First-principles data

[G₀W₀@r2SCAN] CsGaTi2O6 (Immm, no. 71): calculated E_g^QP (G₀W₀) = 5.29 eV
[G₀W₀@r2SCAN] MgBeSn2As4 (I-4, no. 82): calculated E_g^QP (G₀W₀) = 1.41 eV
[G₀W₀@r2SCAN] CsNdTe2 (P6_3/mmc, no. 194) (remark: 4f levels left out): calculated E_g^QP (G₀W₀) = 2.54 eV
[G₀W₀@r2SCAN] BaSrNF (R3m): calculated E_g^QP (G₀W₀) = 2.79 eV
[G₀W₀@r2SCAN] Cs2GaAlTe4 (C2): calculated E_g^QP (G₀W₀) = 3.11 eV
[G₀W₀@r2SCAN] LiMoO3 (P-1), against: TiO2: calculated E_g^QP (G₀W₀) = 2.47 eV
[G₀W₀@r2SCAN] Bi2Al4O9 (Pbam): calculated E_g^QP (G₀W₀) = 4.87 eV
[G₀W₀@r2SCAN] RbLa2PS2 (P-3m1, no. 164): calculated E_g^QP (G₀W₀) = 1.96 eV
[G₀W₀@r2SCAN] BaSr(TeO3)2 (P21): calculated E_g^QP (G₀W₀) = 5.98 eV
[G₀W₀@r2SCAN] BaGeO3 (P2_12_12_1, no. 19): calculated E_g^QP (G₀W₀) = 6.46 eV
[G₀W₀@r2SCAN] BeP2 (C2/c, no. 15): calculated E_g^QP (G₀W₀) = 1.78 eV
[G₀W₀@r2SCAN] ordered Ba0.5Sr0.5SiN2 (Pbcm, no. 57): calculated E_g^QP (G₀W₀) = 4.55 eV